Task: estimate the HSE06@PBE result for ordered Mg₀.₅Cd₀.₅Te (P3m1).
Answer: computed E_gap 2.2 eV

Task: estimate the DFT-PBE result for NaKGeAs₂ (Ima2) (-1.5% biaxial strain in the (001) plane, other dimensions held).
Answer: computed E_gap 0.7 eV

Q: What does hybrid DFT (HSE06) give for ordered Mg₀.₅Zn₀.₅O (Cmmm)?
A: The computed E_gap is 3.6 eV.
Measurements on Mg0.5Zn0.5O (alloy) find a band gap of 4.5 eV (film, metastable solid solution).

Task: estimate the hybrid DFT (HSE06) result for Sc₂YLuO₆ (P4/mmm).
Answer: computed E_gap 3.9 eV

Q: What does DFT (r2SCAN) give for Bi₂PrO₄I (P4/mmm) (at 16 GPa)?
A: The computed E_gap is 0.0 eV.

Q: What does hybrid DFT (HSE06) give for BaCa2PbO (P4/mmm) (+1% biaxial strain in the (100) plane)?
A: The computed E_gap is 0.0 eV.

Task: estimate the HSE06@PBE result for AlAgAs₂P₂ (C2) (at 1 GPa).
Answer: computed E_gap 1.6 eV

Q: What does DFT-PBE give for ZnSiN₂ (R3m)?
A: The computed E_gap is 0.7 eV.